Computed values

LAK run on YPd₂Si₂ [I4/mmm], DFT-r2SCAN optimised crystal structure finished: mean Fermi velocity vF = 7.21 ×10⁵ m/s
PBEsol run on ScAg₂ [I4/mmm], DFT-r2SCAN optimised crystal structure finished: mean Fermi velocity vF = 6.14 ×10⁵ m/s